Simulation summary

compound  system  method  remark  ΔH‡ (298 K, singlet path, vs. separated reactants) [kJ mol⁻¹]
gas-phase oxidative insertion of Rh(Me-amd)(CO)$_2$ into H$_2$O to form RhH(Me-amd)(OH)(CO)$_2$  Me-amd: N,N'-dimethylacetamidinate  r2SCAN-D4//ωB97X-D3(BJ)  the same calculation in ωB97M-V missed its lab check on activation energies  144.7